Calculated properties

## SbAsTe2Se (No. 160)
r2SCAN+D4 results
heat of formation: -0.09 eV/atom